Calculated properties

compound & system & theory & remark & standard deviation of the site-resolved initial-state Ti 2p XPS shifts [eV] \\
\hline
amorphous Ta2O5 between TiN(001) electrodes with 5.2 more O per nm² & mean line of the regular Ti atoms inside the electrode in a stack & PBEsol on r²SCAN geometries & one small model of the interface & 0.02 \\